DFT results

We ran HSE12s on MgYIr4 (F-43m) (remark: without LO-TO splitting) and found that its highest zone-center phonon frequency is 243 cm-1.
We ran GFN1-xTB (tight binding) on B$_{5}$N$_{3}$P$_{2}$ (Imm2) (remark: doubtful) and found that its hole mass (harmonic mean over directions) is 0.478 m_e.
When Sn$_{4}$TiS$_{4}$Se$_{6}$ (P3m1) ((0001)-plane biaxial strain: +1.5%) is calculated with r2SCAN+D3(BJ), the energy relative to the unstrained cell is 4.833 meV/atom and the mean in-plane stress, positive in tension is 2.077 GPa.
When Mg2CdZnTe4 (Cm) (+1.5% uniaxial strain along [010], other dimensions held) is calculated with GGA-PBEsol, the calculated band gap is 1.4 eV.